Calculated properties

compound & case & theory & remark & result \\
\hline
bare Si(001)-(2×1) surface, biaxial strain −3.0% & reaction SiH3CH3(g) → SiH2CH3* + H* (dissociative adsorption) at the two atoms of one dimer (bare Si and bare Si), surface supercell of 2.22 nm² & RPBE//r2SCAN+rVV10 & not checked against measurements & adsorption energy before reaction (negative if bound) -0.03 eV; reaction energy (from the separated reactants to the product) -1.56 eV \\
a-SiO2 (4.1 F/nm²) & etch step (*O)SiF3 + HF(g) → *OH + SiF4(g) (HF breaking the last Si-O back bond; once the site has reacted with 1 HF), scission of the 1.61 Å bond at the Si with starting bonds Si-F 1.56, 1.57, 1.57 Å and Si-O 1.61 Å, in-plane cell area 1.45 nm² & HSE06-D3(BJ)//r2SCAN+rVV10 with a CCSD(T) cluster correction & not checked against measurements; one patch of a glass that a learned potential made; one site of one small amorphous model; the surface is metastable, as it has a lower form & adsorption energy before reaction (negative if bound) -0.20 eV; reaction energy (from the separated reactants to the separated products) -0.24 eV; reaction energy (from the separated reactants to the adsorbed products, before desorption) -0.42 eV; desorption energy of the gaseous product 0.18 eV \\